First-principles data

With HSE06, we obtain for AgZn2AlSe2S2 (Fmm2) (remark: doubtful: it includes the strain energy of another functional's geometry) a formation energy referenced to the I-42m phases of AgZn2AlSe4 and AgZn2AlS4 of 7.969 meV/atom.